## m-HfO2, Ta-on-Hf substitution (Ta(Hf)), net spin 0 μB at charge +1 and 1 μB at charge 0
DD-r2SCAN results
remark: such barriers missed their lab check, and real ones can be far lower
classical electron capture barrier at charge +1 from the configuration coordinate diagram: 0.16 eV
Marcus barrier for electron capture in charge state +1: 0.13 eV

## Si(100)-(2×1), with one NH2 and one H on each dimer, and every NH2 on the same side of the row, band of the antisymmetric Hf-Cl stretch of Cl bonded to Hf (mixed with the motion of the slab's own bonds; one mode per cell) at the reacting site after the step N-H* + HfCl4 → N-HfCl3* + HCl, 1.2 nm² cell
rev-vdW-DF2 results
remark: the product may have lower forms
mean internuclear distance r of the bonds taking part in the stretch: 2.416 angstrom

## GaAl7N8 (Cm), Ta on Ga's site, an ordered alloy
r2SCAN with HSE06 band edges results
remark: such peaks were too low in GaN
emission peak energy for radiative hole capture in charge state +1: 2.63 eV

## SiHCl3 adsorbed on low-cristobalite SiO2(101) with a surface Si–CH3 density of 4.9 nm⁻², coverage 0.61 per nm², intact
r2SCAN+rVV10 results
distortion energy of the surface on adsorption: 0.02 eV
E_def(adsorbate): 0.00 eV
interaction energy of adsorbate and substrate frozen in their adsorbed geometries: -0.34 eV
E_ads,nl (nonlocal dispersion part of the adsorption energy): -0.23 eV
adsorption ΔZPE: 0.01 eV
ω_max of the adsorbate (harmonic): 2340 cm^-1

## amorphous In-Zn mixed oxide with a molar In-to-Zn ratio of 1:1, O atom (bonded to 3 In; 2.71 Å from the defect) at an O vacancy holding one H (charge +1; as H on metal; the missing O was bonded to 1 In and 3 Zn; nearest metals Zn at 1.9 Å, Zn at 2.0 Å, Zn at 2.1 Å, Zn at 2.7 Å and In at 3.0 Å)
r2SCAN meta-GGA results
remark: such values missed their lab check; a learned potential made the glass; includes a lasting rearrangement of the glass
¹⁷O C_Q: 4.85 MHz
asymmetry parameter η of the electric field gradient tensor: 0.43

## amorphous In-Ga-Zn oxide (In:Ga:Zn = 1:2:1), O atom (bonded to 1 In, 1 Ga and 2 Zn at 1.82 to 2.30 Å), defect-free, quenched sample 2
HSE06 on r2SCAN geometries results
remark: such values missed their lab check; a learned potential made the glass
¹⁷O C_Q: -3.67 MHz

## V_O in amorphous In-Ga-Zn-O (In:Ga:Zn = 4:1:1 at. ratio), mean over sites
HISS + transition-state theory with r2SCAN prefactors results
remark: a learned potential made the glass; not checked against measurements
log10 k_hop(100 °C) in s⁻¹, minimum-Em vacancy jump, vacancy charge +2: 4.4
log10 k_hop(250 °C) in s⁻¹, minimum-Em vacancy jump, vacancy charge +2: 6.9
log10 k_hop(400 °C) in s⁻¹, minimum-Em vacancy jump, vacancy charge +2: 8.3

## gaseous Se(vinyl), name: vinylselenium
ωB97M-V without VV10//ωB97X-D3(BJ) results
permanent dipole moment: 1.79 D

## bare rutile TiO2(110), ordered monolayer of the phosphonic acid C12H27O3P (R-PO(OH)2 → RPO3H* + H*, R = dodecyl, H* on a surface anion)
optB88-vdW on rev-vdW-DF2 geometries results
remark: this kind of calculation missed its lab check; sensitive to the slab's thickness; at one density or more, not every molecule is bonded to the surface; at one density or more, protons moved, so the layer isn't quite the equation's product
surface density that minimises the energy per adsorbed molecule (2.61, 3.49 and 5.23 compared): 2.61 molecules/nm²

## amorphous Si3N4 with 4.3 NH2 and 4.3 NH per nm², O atom (in C2F3O2; bonded to C) of reacted CF3COOH (split into C2F3O2 (on Si) and H (on N)), coverage 0.86 per nm²
r2SCAN ΔSCF on r2SCAN+rVV10 geometries results
remark: its lab check passed, but had no case like this; one small patch, and a learned potential made the glass; the surface is metastable, as it has a lower form; other products may be lower; less sure, as electrons probably drifted into a level that the hole pulls down
O 1s core ionization energy (relative to the vacuum level of the surface with no adsorbate, calibrated using one experimental peak): 537.10 eV

## F diffusion into the stepped Mo(321) surface, 1.8 F atoms/nm², from its most stable site up to 2.15 Å deep to that 2.15 to 4.3 Å deep
BEEF-vdW + harmonic transition-state theory on rescaled rev-vdW-DF2 geometries and vibrations results
remark: not checked against measurements; a host atom moved far off its site
log₁₀ k (T = 200 °C, k in s⁻¹): 4.4
log₁₀ k (T = 300 °C, k in s⁻¹): 5.8
log₁₀ k (T = 400 °C, k in s⁻¹): 6.8

## isolated system of one neutral neon atom and one neutral tellurium atom, lowest electronic state found, head-on collision, by centre-of-mass energy
scalar-relativistic MP2 results
remark: not checked against measurements
distance of closest approach at 1000 eV: 0.502 angstrom
distance of closest approach at 3000 eV: 0.3334 angstrom

## InGaZnO4 (P2/m), Si-on-Ga substitution adjacent to an O vacancy defect (Si(Ga)–Vac(O)), with its cations ordered, on the O site with 2 Ga + 2 Zn neighbours at a mean 1.99 Å, net spin 1 μB at charge +2 and 0 μB at charge +1, in a metastable form at charge +2
r2SCAN meta-GGA results
remark: one charge is never the lowest (negative U); the pair isn't bound at some charges; this method missed its lab check
charge-state transition level (2+/+) referenced to the VBM: 0.70 eV
charge-state transition level (2+/+) under the CBM: 1.10 eV

## Al2O3(0001) (α phase, clean surface), C atom (bonded to 3 H and C; 2.7 Å above the adsorbate-free surface's top heavy atom) of intact adsorbed Ru(EtCp)2, coverage 0.73 per nm²
PBEsol ΔSCF on r2SCAN+rVV10 geometries results
remark: its lab check passed, but had no case like this
C 1s core ionization energy (relative to the vacuum level of the surface with no adsorbate, calibrated using one experimental peak): 290.65 eV

## HfO2/Si(001) interface with a nearby oxygen vacancy, 5.3 Å into the amorphous HfO2 from interface 1, the upper (001) face of Si against HfO2, at a site bonded to 3 Hf
TASK results
remark: one site in one model; shallow levels aren't counted; the defect moves or rebonds away from this site; a lower structure may be missing
q for all EF within the Si band gap: 2 e

## perovskite CaTiO3 with 1 Ta for Ti and 1 N for O in 8 formula units, lowest arrangement found, stress-free, space group P1, pseudocubic axes a ≤ b ≤ c
DFT (PBEsol) results
remark: not checked against measurements; functionals disagree on how polar it is; the cell is polar, so this may be a frozen ferroelectric's response; includes local shifts around the defects
P_ionic from formal oxidation states: 8.0 μC cm⁻²